Computed values

## La2YPd9 (P4/mmm)
r2SCAN meta-GGA results
plasma frequency ω$_{p}$: 3.97 eV
root-mean-square Fermi velocity: 6.72 ×10⁵ m/s
electrical resistivity times electron MFP: 21.9 ×10⁻¹⁶ Ω m²
smallest intraband plasma frequency: 3.32 eV
maximum Drude plasma frequency: 4.25 eV
ρ × λ (best axis): 19.0 ×10⁻¹⁶ Ω m²

## CrCoAs$_{2}$ (P$\bar{3}$m1)
r2SCAN meta-GGA results
plasma frequency ω$_{p}$: 4.68 eV
root-mean-square Fermi velocity: 5.71 ×10⁵ m/s
electrical resistivity times electron MFP: 13.4 ×10⁻¹⁶ Ω m²
smallest intraband plasma frequency: 4.11 eV
maximum Drude plasma frequency: 4.95 eV
ρ × λ (best axis): 11.8 ×10⁻¹⁶ Ω m²

## La$_{3}$IrSi$_{2}$ (Pnma)
r2SCAN meta-GGA results
plasma frequency ω$_{p}$: 1.25 eV
root-mean-square Fermi velocity: 2.42 ×10⁵ m/s
electrical resistivity times electron MFP: 81.0 ×10⁻¹⁶ Ω m²
smallest intraband plasma frequency: 0.97 eV
maximum Drude plasma frequency: 1.65 eV
ρ × λ (best axis): 49.2 ×10⁻¹⁶ Ω m²

## YZrB$_{4}$ (P6/mmm)
r2SCAN meta-GGA results
plasma frequency ω$_{p}$: 5.18 eV
root-mean-square Fermi velocity: 7.11 ×10⁵ m/s
electrical resistivity times electron MFP: 13.5 ×10⁻¹⁶ Ω m²
smallest intraband plasma frequency: 4.86 eV
maximum Drude plasma frequency: 5.33 eV
ρ × λ (best axis): 12.6 ×10⁻¹⁶ Ω m²

## La$_{8}$PtCu$_{2}$ (C2/m)
r2SCAN meta-GGA results
plasma frequency ω$_{p}$: 2.45 eV
root-mean-square Fermi velocity: 2.83 ×10⁵ m/s
electrical resistivity times electron MFP: 24.8 ×10⁻¹⁶ Ω m²
smallest intraband plasma frequency: 1.95 eV
maximum Drude plasma frequency: 2.82 eV
ρ × λ (best axis): 19.0 ×10⁻¹⁶ Ω m²

## Ni$_{2}$ZnAl (Fm$\bar{3}$m)
r2SCAN meta-GGA results
plasma frequency ω$_{p}$: 7.16 eV
root-mean-square Fermi velocity: 6.78 ×10⁵ m/s
electrical resistivity times electron MFP: 6.72 ×10⁻¹⁶ Ω m²

## Ti$_{5}$MoGa$_{3}$ (P6$_{3}$/mcm)
r2SCAN meta-GGA results
plasma frequency ω$_{p}$: 1.79 eV
root-mean-square Fermi velocity: 1.78 ×10⁵ m/s
electrical resistivity times electron MFP: 30.4 ×10⁻¹⁶ Ω m²
smallest intraband plasma frequency: 1.66 eV
maximum Drude plasma frequency: 2.03 eV
ρ × λ (best axis): 23.7 ×10⁻¹⁶ Ω m²

## Pd$_{2}$Cu$_{9}$Au (P4/mmm)
r2SCAN meta-GGA results
plasma frequency ω$_{p}$: 6.55 eV
root-mean-square Fermi velocity: 8.39 ×10⁵ m/s
electrical resistivity times electron MFP: 10.4 ×10⁻¹⁶ Ω m²
smallest intraband plasma frequency: 6.52 eV
maximum Drude plasma frequency: 6.56 eV
ρ × λ (best axis): 10.3 ×10⁻¹⁶ Ω m²

## Ti$_{4}$Ni$_{4}$Ge$_{7}$ (I4/mmm)
r2SCAN meta-GGA results
plasma frequency ω$_{p}$: 2.04 eV
root-mean-square Fermi velocity: 1.96 ×10⁵ m/s
electrical resistivity times electron MFP: 26.2 ×10⁻¹⁶ Ω m²
smallest intraband plasma frequency: 1.74 eV
maximum Drude plasma frequency: 2.55 eV
ρ × λ (best axis): 19.6 ×10⁻¹⁶ Ω m²

## Sc$_{6}$AgIn$_{5}$ (Cmmm)
r2SCAN meta-GGA results
plasma frequency ω$_{p}$: 3.02 eV
root-mean-square Fermi velocity: 3.68 ×10⁵ m/s
electrical resistivity times electron MFP: 22.6 ×10⁻¹⁶ Ω m²
smallest intraband plasma frequency: 2.57 eV
maximum Drude plasma frequency: 3.32 eV
ρ × λ (best axis): 20.3 ×10⁻¹⁶ Ω m²

## Sc$_{3}$Zr$_{3}$TiN$_{8}$ (R$\bar{3}$m)
r2SCAN meta-GGA results
plasma frequency ω$_{p}$: 3.68 eV
root-mean-square Fermi velocity: 7.19 ×10⁵ m/s
electrical resistivity times electron MFP: 26.0 ×10⁻¹⁶ Ω m²
smallest intraband plasma frequency: 3.68 eV
maximum Drude plasma frequency: 3.70 eV
ρ × λ (best axis): 25.6 ×10⁻¹⁶ Ω m²

## K3Au5Pb (Imma)
r2SCAN meta-GGA results
plasma frequency ω$_{p}$: 2.63 eV
root-mean-square Fermi velocity: 5.94 ×10⁵ m/s
electrical resistivity times electron MFP: 45.0 ×10⁻¹⁶ Ω m²
smallest intraband plasma frequency: 1.81 eV
maximum Drude plasma frequency: 3.54 eV
ρ × λ (best axis): 25.6 ×10⁻¹⁶ Ω m²

## Fe$_{2}$Pt (Immm)
r2SCAN meta-GGA results
plasma frequency ω$_{p}$: 6.28 eV
root-mean-square Fermi velocity: 5.99 ×10⁵ m/s
electrical resistivity times electron MFP: 9.51 ×10⁻¹⁶ Ω m²
smallest intraband plasma frequency: 6.20 eV
maximum Drude plasma frequency: 6.38 eV
ρ × λ (best axis): 8.23 ×10⁻¹⁶ Ω m²

## SrAu$_{8}$Bi$_{3}$ (P3m1)
r2SCAN meta-GGA results
plasma frequency ω$_{p}$: 3.07 eV
root-mean-square Fermi velocity: 6.37 ×10⁵ m/s
electrical resistivity times electron MFP: 34.5 ×10⁻¹⁶ Ω m²
smallest intraband plasma frequency: 2.60 eV
maximum Drude plasma frequency: 3.28 eV
ρ × λ (best axis): 30.2 ×10⁻¹⁶ Ω m²

## MoMnFe$_{4}$ (F$\bar{4}$3m)
r2SCAN meta-GGA results
plasma frequency ω$_{p}$: 3.57 eV
root-mean-square Fermi velocity: 3.01 ×10⁵ m/s
electrical resistivity times electron MFP: 12.1 ×10⁻¹⁶ Ω m²
transport spin polarisation: -3 %

## V8Ga2Al (C2/m)
r2SCAN meta-GGA results
plasma frequency ω$_{p}$: 1.35 eV
root-mean-square Fermi velocity: 1.38 ×10⁵ m/s
electrical resistivity times electron MFP: 39.5 ×10⁻¹⁶ Ω m²
smallest intraband plasma frequency: 1.03 eV
maximum Drude plasma frequency: 1.50 eV
ρ × λ (best axis): 32.1 ×10⁻¹⁶ Ω m²

## BaNiRh$_{2}$ (R3m)
r2SCAN meta-GGA results
plasma frequency ω$_{p}$: 3.18 eV
root-mean-square Fermi velocity: 2.85 ×10⁵ m/s
electrical resistivity times electron MFP: 19.0 ×10⁻¹⁶ Ω m²
smallest intraband plasma frequency: 0.60 eV
maximum Drude plasma frequency: 3.87 eV
ρ × λ (best axis): 12.9 ×10⁻¹⁶ Ω m²

## FeCo5Ga4 (P4/mmm)
r2SCAN meta-GGA results
plasma frequency ω$_{p}$: 4.25 eV
root-mean-square Fermi velocity: 5.65 ×10⁵ m/s
electrical resistivity times electron MFP: 15.9 ×10⁻¹⁶ Ω m²
smallest intraband plasma frequency: 2.28 eV
maximum Drude plasma frequency: 4.95 eV
ρ × λ (best axis): 11.5 ×10⁻¹⁶ Ω m²

## CaYNi4 (F-43m)
r2SCAN meta-GGA results
plasma frequency ω$_{p}$: 3.58 eV
root-mean-square Fermi velocity: 2.71 ×10⁵ m/s
electrical resistivity times electron MFP: 11.4 ×10⁻¹⁶ Ω m²
transport spin polarisation: -12 %

## Sr$_{8}$Pd$_{2}$Au (C2/m)
r2SCAN meta-GGA results
plasma frequency ω$_{p}$: 2.10 eV
root-mean-square Fermi velocity: 3.25 ×10⁵ m/s
electrical resistivity times electron MFP: 39.8 ×10⁻¹⁶ Ω m²
smallest intraband plasma frequency: 2.01 eV
maximum Drude plasma frequency: 2.21 eV
ρ × λ (best axis): 38.1 ×10⁻¹⁶ Ω m²

## ScNbFe$_{4}$ (F$\bar{4}$3m)
r2SCAN meta-GGA results
plasma frequency ω$_{p}$: 3.74 eV
root-mean-square Fermi velocity: 3.20 ×10⁵ m/s
electrical resistivity times electron MFP: 11.8 ×10⁻¹⁶ Ω m²
transport spin polarisation: 11 %

## Mg$_{5}$Rh$_{6}$Bi (Cmmm)
r2SCAN meta-GGA results
plasma frequency ω$_{p}$: 4.99 eV
root-mean-square Fermi velocity: 6.54 ×10⁵ m/s
electrical resistivity times electron MFP: 13.7 ×10⁻¹⁶ Ω m²
smallest intraband plasma frequency: 4.95 eV
maximum Drude plasma frequency: 5.01 eV
ρ × λ (best axis): 13.3 ×10⁻¹⁶ Ω m²

## Ag$_{3}$Au$_{2}$Zn$_{9}$ (C2/m)
r2SCAN meta-GGA results
plasma frequency ω$_{p}$: 6.32 eV
root-mean-square Fermi velocity: 10.3 ×10⁵ m/s
electrical resistivity times electron MFP: 13.5 ×10⁻¹⁶ Ω m²
smallest intraband plasma frequency: 5.45 eV
maximum Drude plasma frequency: 7.48 eV
ρ × λ (best axis): 9.97 ×10⁻¹⁶ Ω m²

## Mn$_{2}$CuAl$_{3}$ (P4/mmm)
r2SCAN meta-GGA results
plasma frequency ω$_{p}$: 4.22 eV
root-mean-square Fermi velocity: 5.05 ×10⁵ m/s
electrical resistivity times electron MFP: 15.5 ×10⁻¹⁶ Ω m²
smallest intraband plasma frequency: 3.78 eV
maximum Drude plasma frequency: 5.00 eV
ρ × λ (best axis): 13.1 ×10⁻¹⁶ Ω m²